Al2O3/Al0.25Ga0.75N(0001), N atom (bonded to 1 Al at 1.87 Å and 3 Ga at 1.94 to 1.97 Å; 3.3 Å from the defect's centre; 6.1 Å into the Al0.25Ga0.75N from the interface at the N face (000-1) of Al0.25Ga0.75N) at an N vacancy (charge 0; spin moment 1 μB; 6.1 Å into the Al0.25Ga0.75N from the interface at the N face (000-1) of Al0.25Ga0.75N) in a stack | r²SCAN ΔSCF on HSE06 geometries (remark: atoms' shifts narrowly missed their lab check; one small model of the interface; the glass has partly ordered; the mean of any spin-split line) | N 1s binding energy shift referenced to the average in the interior of defect-free Al0.25Ga0.75N -0.27 eV
2H-WSe2 (space group P6_3/mmc, hexagonal), substitutional ruthenium on the tungsten site (Ru_{W}) | HSE06 (remark: less sure for a partly filled d or f shell) | trap level E_t − E_v (+/0) 0.47 eV | trap depth E_c − E_t (+/0) 1.05 eV
O-site N with added H close to the a-HfO2/a-In3GaZn2O8 interface, within non-crystalline In3GaZn2O8, 6.4 Å from interface no. 1 | TASK (remark: one site in one model; a metastable level in HSE06; the glass itself may hold the carrier; the passivant doesn't stay bonded at the defect; includes a wider rearrangement of the stack; the same calculation in HSE06 missed its lab check) | (+3/+2) charge transition level above the a-In3GaZn2O8 VBM 1.26 eV | (+2/+1) charge transition level above the a-In3GaZn2O8 VBM 0.43 eV
the reaction CHCHCHCHCH* → CHCHCHCH* + CH* on N/Ti-terminated TiN(100) | harmonic transition-state theory on r²SCAN+rVV10//rev-vdW-DF2 (remark: the same calculation in rev-vdW-DF2 missed its lab check on barriers) | base-10 logarithm of the forward reaction rate constant in s⁻¹ at 200 °C -4.1 | base-10 logarithm of the forward reaction rate constant in s⁻¹ at 300 °C -1.1 | base-10 logarithm of the forward reaction rate constant in s⁻¹ at 400 °C 1.0 | log10 k_b (s⁻¹ per site, unit coverages) at 300 °C 7.8
amorphous Al2O3 with 7.2 OH per nm², reaction O-[C4H12NSi]* + Hf(NMe2)4 → O-Hf(NMe2)3* + [C4H12NSi]NMe2 (Hf(NMe2)4 = tetrakis(dimethylamido)hafnium) at a full inhibitor layer of bis(dimethylamino)dimethylsilane (bound by SiMe2(NMe2)2 + H* → SiC4H12N* + C2H7N; 1.8 per nm²), 1.11 nm² cell | r²SCAN+rVV10 (remark: not checked against measurements; one patch of a glass that a learned potential made; the slab has a lower form) | reaction energy with the products still adsorbed, referenced to the separated reactants 0.63 eV | net reaction energy with reactants and products at infinite separation -0.36 eV
a shorted capacitor of wurtzite Al0.75Y0.25N (0001) between Nb-ended NbN(111) electrodes, 8 cation planes thick, ordered alloy with zigzag chains of the rarer cation, rock-salt NbN strained to fit the film, abrupt single-domain model | PBEsol on r²SCAN+rVV10 geometries (remark: not checked against measurements; the electrode is strained by up to 7.4%; an electrode reconstructed) | out-of-plane E-field in the film (negative if depolarizing) 1.5 MV/cm
Mn in place of one Ir atom 0.7 Å below the stepped Ir(211) surface | r²SCAN+rVV10 on rescaled rev-vdW-DF2 geometries (remark: the same calculation in rev-vdW-DF2 missed its lab check on pure metals) | substitution energy relative to an isolated Mn atom and bulk Ir -4.67 eV | ΔE_seg (this site minus the equivalent site at 4.6 Å depth) -0.39 eV
one Mo atom on defective free-standing monolayer 1H-MoS2 (a single V_S in the upper face) under 4% biaxial tension | r²SCAN+rVV10 (remark: this method missed its lab check; the top is a crossing of two electronic states; a lower path may be missing) | transition-state energy relative to the isolated atom, for passage through the sheet -2.11 eV | energy relative to bulk Mo at the transition state for passing through 3.88 eV | transition-state energy of through-layer migration, adatom on the pristine layer as reference -0.43 eV